Computed values

compound	symmetry	system	functional	frequency at 50% cumulative lattice thermal conductivity for 100 nm grains [1/cm]	frequency at 90% cumulative lattice thermal conductivity for 100 nm grains [1/cm]
fergusonite erbium niobate	-	at a temperature of 300 K	r²SCAN	85	364
Ca3IrO6	P21/c	at a temperature of 600 K	r²SCAN	69	255
Mg2ZnS3	Cc	at a temperature of 600 K	r²SCAN	68	156
BaLu2S4	Pnma	at a temperature of 300 K	r²SCAN	57	111